Simulation summary

r²SCAN run on Ga5AgLa6 (Immm) finished: interband part of Im ε(ω) at a photon energy of 3 eV = 10, interband part of Im ε(ω) at a photon energy of 5 eV = 7.3